Bi<sub>2</sub>RuO<sub>6</sub> (P4<sub>2</sub>/mnm, No. 136), temperature: 300 K
functional: DFT-r2SCAN
remark: metallic, and in good metals electrons carry most of the heat; the lattice part leaves out scattering by electrons, so may be too high
a-axis lattice thermal conductivity: 3.1 W/m·K
b-axis lattice thermal conductivity: 3.1 W/m·K
κ<sub>lat</sub> (c axis): 3.3 W/m·K